First-principles data

Task: estimate the DFT-r2SCAN result for the (100) surface of La3Ag (P4/mmm) (ending in 2 La over LaAg and, on the other side, ending in LaAg over 2 La).
Answer: surface energy γ̄ (mean of top and bottom surfaces) 0.85 J/m^2 and mean tensile surface stress averaged over in-plane directions 0.7 N/m

Task: estimate the DFT-r2SCAN result for RhMg<sub>4</sub>La (001) (Pmma) (La-terminated, with La beneath and, on the other side, terminated by 2 Mg, with Rh beneath).
Answer: surface energy γ̄ (mean of top and bottom surfaces) 1.02 J/m^2 and mean tensile surface stress averaged over in-plane directions 0.8 N/m

Task: estimate the DFT-r2SCAN result for NbCu<sub>3</sub>SeS<sub>3</sub> (10-11) (R3m) (terminated by half a layer of Cu, with 2 S beneath and, on the other side, terminated by half a layer of Cu, with Se beneath).
Answer: surface energy γ̄ (mean of top and bottom surfaces) 0.49 J/m^2, depth of empty surface states below the conduction band minimum 0.21 eV and mean tensile surface stress averaged over in-plane directions -0.1 N/m

Q: What does DFT-r2SCAN give for Ga<sub>7</sub>MgSr<sub>2</sub> (001) (P-4m2) (terminated by half a layer of Sr, with Ga beneath)?
A: The surface energy γ̄ (mean of top and bottom surfaces) is 1.04 J/m^2 and the mean tensile surface stress averaged over in-plane directions is 0.9 N/m.

Q: What does r²SCAN+rVV10 give for the (0001) surface of P2TeS6 (R3) (ending in 3 S over P)?
A: The surface energy γ̄ (mean of top and bottom surfaces) is 0.13 J/m^2, the energy per unit area to cleave the crystal is 16.1 meV Å⁻² and the mean tensile surface stress averaged over in-plane directions is -0.1 N/m.

Q: What does DFT-r2SCAN give for the (311) surface of half-Heusler TaCoSn (F-43m) (ending in Sn over Ta and, on the other side, ending in Co over Ta)?
A: The surface energy γ̄ (mean of top and bottom surfaces) is 2.78 J/m^2 and the mean tensile surface stress averaged over in-plane directions is 1.6 N/m.

Task: estimate the DFT-r2SCAN result for the (10-11) surface of InNb3(PO4)6 (R3) (ending in InO over O and, on the other side, ending in O over PO, O and O).
Answer: surface energy γ̄ (mean of top and bottom surfaces) 1.41 J/m^2 and mean tensile surface stress averaged over in-plane directions -0.3 N/m

Q: What does r²SCAN+rVV10 give for AlCdAsSe (10-11) (R3m) (Se-terminated, with Al beneath and, on the other side, Cd-terminated, with As beneath)?
A: The surface energy γ̄ (mean of top and bottom surfaces) is 0.91 J/m^2 and the mean tensile surface stress averaged over in-plane directions is 0.5 N/m.

Q: What does DFT-r2SCAN give for SnFeCu<sub>2</sub>Se<sub>4</sub> (101) (I-42m) (Sn-terminated, with Se beneath and, on the other side, Se-terminated, with Cu beneath)?
A: The surface energy γ̄ (mean of top and bottom surfaces) is 0.60 J/m^2 and the mean tensile surface stress averaged over in-plane directions is 0.5 N/m.

Task: estimate the DFT-r2SCAN result for Rh<sub>3</sub>ScC (100) (Pm-3m) (ScRh-terminated, with Rh<sub>2</sub>C beneath and, on the other side, Rh<sub>2</sub>C-terminated, with ScRh beneath).
Answer: surface energy γ̄ (mean of top and bottom surfaces) 1.89 J/m^2 and mean tensile surface stress averaged over in-plane directions 4.0 N/m

Q: What does DFT-r2SCAN give for the (010) surface of Co3Ga (Pmmn) (ending in 2 Co over CoGa and, on the other side, ending in CoGa over 2 Co)?
A: The surface energy γ̄ (mean of top and bottom surfaces) is 2.00 J/m^2 and the mean tensile surface stress averaged over in-plane directions is 1.5 N/m.

Q: What does DFT-r2SCAN give for the (010) surface of HfAu3 (Pmmn) (ending in 2 Au over HfAu and, on the other side, ending in HfAu over 2 Au)?
A: The surface energy γ̄ (mean of top and bottom surfaces) is 1.55 J/m^2 and the mean tensile surface stress averaged over in-plane directions is 0.7 N/m.

Q: What does DFT-r2SCAN give for Ru<sub>3</sub>CoY<sub>2</sub> (0001) (R-3m) (Co-terminated, with Y beneath and, on the other side, Y-terminated, with 3 Ru beneath)?
A: The surface energy γ̄ (mean of top and bottom surfaces) is 1.87 J/m^2 and the mean tensile surface stress averaged over in-plane directions is 2.6 N/m.

Q: What does r²SCAN+rVV10 give for Bi<sub>4</sub>HfScCa<sub>2</sub> (100) (P2/m) (Bi-terminated, with CaHf beneath and, on the other side, Bi-terminated, with CaSc beneath)?
A: The surface energy γ̄ (mean of top and bottom surfaces) is 1.12 J/m^2 and the mean tensile surface stress averaged over in-plane directions is 0.9 N/m.

Task: estimate the DFT-r2SCAN result for Ni<sub>3</sub>Ca (10-11) (R-3m) (Ca-terminated, with Ni beneath and, on the other side, Ni-terminated, with Ca beneath).
Answer: surface energy γ̄ (mean of top and bottom surfaces) 1.45 J/m^2 and mean tensile surface stress averaged over in-plane directions 2.2 N/m

Q: What does r²SCAN+rVV10 give for CaSrSeS (10-17) (R3m) (terminated by half a layer of Se, with Ca beneath and, on the other side, terminated by half a layer of Se, with Sr beneath)?
A: The surface energy γ̄ (mean of top and bottom surfaces) is 0.85 J/m^2, the occupied surface-state energy relative to the VBM is 0.49 eV and the mean tensile surface stress averaged over in-plane directions is 0.3 N/m.

Q: What does DFT-r2SCAN give for Au<sub>6</sub>ScY (010) (Pmm2) (terminated by half a layer of Au, with ScAu beneath and, on the other side, terminated by half a layer of Au, with YAu beneath)?
A: The surface energy γ̄ (mean of top and bottom surfaces) is 1.14 J/m^2 and the mean tensile surface stress averaged over in-plane directions is 0.9 N/m.

Q: What does DFT-r2SCAN give for TiAlCe<sub>3</sub>S<sub>7</sub> (10-11) (P6<sub>3</sub>) (AlS-terminated, with half a layer of S, half a layer of S and Ce beneath and, on the other side, terminated by half a layer of S, with half a layer of S and Ti beneath)?
A: The surface energy γ̄ (mean of top and bottom surfaces) is 0.78 J/m^2 and the mean tensile surface stress averaged over in-plane directions is 0.4 N/m.

Q: What does r²SCAN+rVV10 give for Y<sub>5</sub>Sb<sub>4</sub>S (100) (I4/m) (YS-terminated, with YSb beneath and, on the other side, YSb-terminated, with Sb beneath)?
A: The surface energy γ̄ (mean of top and bottom surfaces) is 0.98 J/m^2 and the mean tensile surface stress averaged over in-plane directions is 0.6 N/m.

Q: What does DFT-r2SCAN give for Sr<sub>5</sub>Ge<sub>3</sub> (112) (I4/mcm) (terminated by 2 Sr, with Sr beneath and, on the other side, Sr-terminated, with 2 Sr beneath)?
A: The surface energy γ̄ (mean of top and bottom surfaces) is 0.65 J/m^2 and the mean tensile surface stress averaged over in-plane directions is 0.9 N/m.

Task: estimate the DFT-r2SCAN result for W<sub>2</sub>C (001) (Pbcn) (W-terminated, with W beneath and, on the other side, C-terminated, with W beneath).
Answer: surface energy γ̄ (mean of top and bottom surfaces) 3.37 J/m^2 and mean tensile surface stress averaged over in-plane directions 3.2 N/m

Task: estimate the DFT-r2SCAN result for the (110) surface of K3Ta2AsS11 (Cc) (ending in 2 S over K and, on the other side, ending in S over KAsS).
Answer: surface energy γ̄ (mean of top and bottom surfaces) 0.26 J/m^2, occupied surface-state energy relative to the VBM 0.22 eV, depth of empty surface states below the conduction band minimum 0.21 eV and mean tensile surface stress averaged over in-plane directions 0.0 N/m

Task: estimate the DFT-r2SCAN result for the (101) surface of TaP (I41md) (ending in P over Ta).
Answer: surface energy γ̄ (mean of top and bottom surfaces) 2.78 J/m^2 and mean tensile surface stress averaged over in-plane directions 2.0 N/m

Task: estimate the DFT-r2SCAN result for the (101) face of nickelphosphide (Ni<sub>3</sub>P) (terminated by half a layer of Ni, with Ni and NiP beneath and, on the other side, terminated by half a layer of Ni, with P and Ni beneath).
Answer: surface energy γ̄ (mean of top and bottom surfaces) 1.92 J/m^2 and mean tensile surface stress averaged over in-plane directions 2.2 N/m